Calculated properties

r2SCAN predicts that Ca-doped Σ5 (310)[001] symmetric tilt grain boundary of bcc Mo (solute at the Mo site with the most free volume, 1 atom per 0.78 nm²) (remark: this method missed its lab check) has a segregation energy relative to a substitutional site in bulk Mo (negative = favorable segregation) of -1.05 eV.